Computed values

At the PBE+D3(BJ) level, Zn₂PCl [#156] (-1.2% biaxial strain in the (0001) plane) shows a calculated bandgap of 0.0 eV.
According to revTPSS, InBNAs [#156] (remark: doubtful: it includes the strain energy of another functional's geometry) has a formation enthalpy of 0.4 eV/atom.
At the GLLB-SC level, ordered Ge₁.₅Si₁.₅N₄ [#44] (+2% biaxial strain in the (001) plane, other dimensions held) shows a harmonic mean of the directional hole effective masses of 0.918 m₀.
According to LDA, TlInAsCl [#69] has a near-Fermi-level density of states (DOS, window half-width ≈ 0.2 eV) of 0.288 states/eV per atom.